First-principles data

Task: estimate the transition-state theory on rev-vdW-DF2//r2SCAN+rVV10 (no better than guessing on published processes) result for the initial uptake of HfCl4 after the inhibitor aniline (100 Pa; a full layer wherever it stays) on bare NiSi(010), in the setting Pnma, whose b is the shortest axis versus amorphous SiO2 with 4.1 OH per nm² (precursor at 10 Pa) (remark: this method missed its lab check on sticking probabilities; first steps on ideal surfaces, not a film's selectivity; one patch of a glass that a learned potential made; the slab has a lower form; this approach missed its lab check on selectivity; uptake on NiSi(010) is rough).
Answer: log₁₀ of the uptake-rate ratio of NiSi(010) to SiO2 at 150 °C -17.5, log₁₀ of the uptake-rate ratio of NiSi(010) to SiO2 at 250 °C -14.7 and log₁₀ of the uptake-rate ratio of NiSi(010) to SiO2 at 350 °C -12.5